Computed values

[HLE16] (11-20) trigonal GaB2P2Sb surface (space group No. 156), slab thickness = 9.0 Å: ionization energy = 6.09 eV
[HISS] (11-20) hexagonal RbZnP surface (space group No. 194), slab thickness = 8.1 Å: ionization energy = 4.02 eV
[HSE06] rhombohedral FeGa (space group No. 166), Ru_Fe (site 1 of 3), site fraction 1/13: substitution energy = -0.58 eV
[HSE06] tetragonal Cu6MnWSe8 (space group No. 115), neutral v_Se (next to 3 Cu and 1 Mn), 32 atoms per supercell, pure elements as reference (remark: doubtful: it includes the strain energy of another functional's geometry): defect formation energy = 0.80 eV
[PET-MAD-S 1.6 (machine-learned potential)] (100) orthorhombic CdHg2Zn2Se5 surface (space group No. 44), slab thickness = 8.3 Å: surface energy = 0.30 J/m2
[AM05] triclinic TaNb3Sn2O12 (space group No. 1): theoretical band gap = 1.87 eV
[r2SCAN] monoclinic Hf5NbIn2 (space group No. 12), Sn_In, site fraction 1/8: substitution energy = -0.06 eV
[r²SCAN+rVV10] monoclinic TlNbOBr4 (space group No. 5): hole mass (harmonic mean over directions) = 0.596 m_e